Calculated properties

* Cu6Ti2B [Fm-3m]: PET-OMat-S (machine-learned potential) lowest zone-centre optic mode frequency (negative when imaginary) 43.47 cm-1
* RuCaN3 [Cmcm]: PET-OMat-S (machine-learned potential) lowest zone-centre optic mode frequency (negative when imaginary) -128.3 cm-1
* Sn3VS5Se3 [Cm]: SevenNet-0 (machine-learned potential) lowest zone-centre optic mode frequency (negative when imaginary) 38.91 cm-1
* Mg2Cd2SSe3 [P3m1]: GGA-PBEsol lowest zone-centre optic mode frequency (negative when imaginary) 30.97 cm-1
* Al4Ni3Ru2Ta [P4mm]: SevenNet-0 (machine-learned potential) lowest zone-centre optic mode frequency (negative when imaginary) 54.03 cm-1
* NaCu3S2 [R-3m]: PET-OMat-S (machine-learned potential) lowest zone-centre optic mode frequency (negative when imaginary) 40.42 cm-1
* MgCdBeSnS4 [I-4]: PET-OMat-S (machine-learned potential) lowest zone-centre optic mode frequency (negative when imaginary) 61.14 cm-1
* C10H10Fe [P2_1/c], 1 GPa: HSE06+D3(BJ) lowest zone-centre optic mode frequency (negative when imaginary) 50.54 cm-1
* Al2Li3La [P6/mmm]: HSE lowest zone-centre optic mode frequency (negative when imaginary) 79.46 cm-1
* In2BiTe [P4/mmm]: PET-OMat-S (machine-learned potential) lowest zone-centre optic mode frequency (negative when imaginary) -33.87 cm-1
* SnGeSi2N4 [I-4]: PET-OMat-S (machine-learned potential) lowest zone-centre optic mode frequency (negative when imaginary) -249.6 cm-1
* In5CoGd [P4/mmm]: GGA-PBEsol lowest zone-centre optic mode frequency (negative when imaginary) 70.28 cm-1
* V2NbC [Cmcm]: PET-OMat-S (machine-learned potential) lowest zone-centre optic mode frequency (negative when imaginary) 164.2 cm-1
* MgAs2O6 [P-31m]: GGA-PBEsol lowest zone-centre optic mode frequency (negative when imaginary) 190.7 cm-1, orientationally averaged electronic relative permittivity ε_r,∞ 3.730, zero-frequency electronic refractive index (directional average) 1.931, optical anisotropy Δn (n_e − n_o) -0.229
* In2K2S3Te [C2]: GGA-PBEsol lowest zone-centre optic mode frequency (negative when imaginary) 41.08 cm-1, orientationally averaged electronic relative permittivity ε_r,∞ 4.999, zero-frequency electronic refractive index (directional average) 2.236
* NbNi2 [I4/mmm]: PET-OMat-S (machine-learned potential) lowest zone-centre optic mode frequency (negative when imaginary) 182.1 cm-1